Computed values

scalar-relativistic r²SCAN run on Li–Mo pair (neutral atoms, isolated), stationary Mo atom bombarded by Li at the stated lab energy, classical treatment, repulsive wall only, lowest state found (remark: not checked against measurements) finished: nuclear stopping cross section at 107 eV = 26.7 eV Å², nuclear stopping cross section at 322 eV = 41.4 eV Å², nuclear stopping cross section at 1072 eV = 59.5 eV Å², nuclear stopping cross section at 3217 eV = 67.4 eV Å²
scalar-relativistic r²SCAN run on W–Re pair (neutral atoms, isolated), stationary Re atom bombarded by W at the stated lab energy, classical treatment, repulsive wall only, lowest state found (remark: not checked against measurements) finished: nuclear stopping cross section at 199 eV = 493 eV Å², nuclear stopping cross section at 596 eV = 1030 eV Å², nuclear stopping cross section at 1987 eV = 2120 eV Å², nuclear stopping cross section at 5962 eV = 3780 eV Å²